Simulation summary

formula & space group & case & theory & result \\
\hline
orthorhombic Ba2ZnAs2 (barium zinc arsenide) & Ibam, #72 & at 600 K & r2SCAN+rVV10 & force from third-order IFCs as % of that from second-order IFCs at classical thermal displacements 29; percentage share of four-phonon interactions in the scattering of heat-conducting phonons 10; off-diagonal contribution to lattice thermal conductivity in percent 17 \\
rhombohedral Sr4PdO6 (strontium palladium oxide) & R-3c, #167 & - & r²SCAN & strongest IR peak position 449 cm⁻¹; IR intensity of the most intense mode 1886 km/mol; summed IR intensity ΣI_IR 6375 km/mol; frequency of the highest polar LO mode 566 cm⁻¹ \\